{"formula": "CoMoNbTi", "sg": "Imm2", "case": "(100) facet, t_film = 6.4 Å", "xc": "MACE-MPA-0 (machine-learned potential)", "surface energy σ [J/m2]": 2.33}
{"formula": "CuZr8", "sg": "I4/mmm", "xc": "PET-MAD-S 1.6 (machine-learned potential)", "remark": "doubtful: it relaxed to a cell whose proportions differ from the given one's by over 8%; without LO-TO splitting", "ω_max(Γ) [cm^-1]": 182}
{"formula": "In4Al2B2Sb7As", "sg": "Imm2", "xc": "r²SCAN", "theoretical energy gap [eV]": 0.00}
{"formula": "GeTe", "sg": "P3m1", "case": "2D sheet, thickness 1 layer", "xc": "optB86b-vdW", "remark": "doubtful", "conduction band minimum below the vacuum level [eV]": 3.72, "observed": "GeTe (R3m): electron affinity = 4.2 eV (2e+20 carriers per cm³, from Al-Al2O3-GeTe junction, tunnelling)"}
{"formula": "alpha-Mg3N2", "case": "Ge_N center (site 2 of 2), substituted fraction x = 1/16", "xc": "LDA", "remark": "doubtful: it includes the strain energy of another functional's geometry", "substitutional energy [eV]": 5.53}
{"formula": "ZnSe", "sg": "Cm", "case": "Cd_Zn center (site 3 of 6), substituted fraction x = 1/18", "xc": "r²SCAN", "lattice constant a [Å]": 6.968, "length of lattice vector b [Å]": 4.022, "c [Å]": 19.88, "doped-site bond distance d_avg, averaged over the 4 nearest neighbours [Å]": 2.612, "volumetric strain based on volume per atom [%]": 1.387}
{"formula": "ScBiS3", "sg": "P21/m", "xc": "r2SCAN+SOC", "theoretical lowest direct bandgap [eV]": 1.355}
{"formula": "CuHfGe2", "sg": "P4/nmm", "case": "(100) facet, t_film = 5.6 Å", "xc": "r2SCAN+SOC", "remark": "doubtful: it includes the strain energy of another functional's geometry", "surface energy σ [J/m2]": 1.85}